PET-MAD-S 1.6 (machine-learned potential) gives boron at the carbon position in rhombohedral Ti3AlC (R-3m, no. 166) (1 in 7) a ΔE_sub of 1.43 eV.
r2SCAN+rVV10 gives lead at the scandium position (site 1 of 2) in rhombohedral GaSc3O6 (R-3, no. 148) (1 in 12) a net spin magnetisation per cell of 1 μB and a largest local magnetic moment (spin contribution) of 0.169 μB.
r2SCAN+rVV10 gives a sheet of rhombohedral GeSb2Te4 (R3m, no. 160) (1 layer) a mean distance to the closest neighbouring atom of 2.959 Å, a thickness excluding van der Waals radii of 11.07 Å and a unit-cell edge length a of 4.216 Å.
PBE predicts that As (Pm-3m) has a bulk elastic modulus of 78 GPa. In the lab, As (R-3m) shows a bulk modulus of 59 GPa.
LDA gives Cu3Ru (Pm-3m) (remark: doubtful: it includes the strain energy of another functional's geometry) a ΔH_mix from the Fm-3m end members Cu and Ru of 278.2 meV atom⁻¹.
PBE+D3(BJ) predicts that Sn9Se16Cl2 (C2/m) (close pair) (remark: doubtful) has an energy of the pair relative to the two isolated defects of -0.036 eV.
r2SCAN gives a (010)-oriented tetragonal Pb4SnS3Te2 surface (I4mm, no. 107) (6.2 Å film) an IP of 3.86 eV.
PBEsol gives a (10-10)-oriented α-Zr surface (P6_3/mmc, no. 194) (13.8 Å film) a surface formation energy of 1.81 J/m2. Experimentally, Zr (α (hcp), P63/mmc) has a mean surface energy of 1.9 J/m².
PBEsol gives trigonal Ti2HfCN2 (P3m1, no. 156) a density of states within about 0.4 eV of the Fermi energy of 0.345 states/eV per atom.
PBEsol predicts that a (110)-oriented L10 NiPt surface (P4/mmm, no. 123) (5.7 Å film) has a vacuum work function of 5.43 eV.
PBEsol gives orthorhombic IrNiGe2 (Pmn2_1, no. 31) a mean atomic volume of 14.4 Å³ per atom.
PBE gives the (11-20) surface of InAl2AsSb2 (P3m1) (4.4 Å film) a mean distance to the closest neighbouring atom of 2.583 Å, a separation of the film's two opposite outermost atomic planes of 3.232 Å and a shortest nearest-neighbor distance of 2.426 Å.